{"formula": "hydroxylated α-cristobalite SiO₂(101) (single silanols, 4.9 OH/nm²)", "case": "O atom (in a molecule with no bond to the surface; bonded to H and C; accepting an H bond from O, donating an H bond to O) of intact adsorbed hexafluoroacetylacetone (enol), surface coverage 0.61 nm⁻²", "xc": "r2SCAN on r2SCAN+rVV10 geometries", "Bader charge on O in the ground state [e]": -1.24, "Bader atomic charge q(O) in the core-hole final state, hole charge counted [e]": -0.94, "screening electrons gained by the adsorbate with the core hole (Bader count, which overstates charge transfer)": 0.07}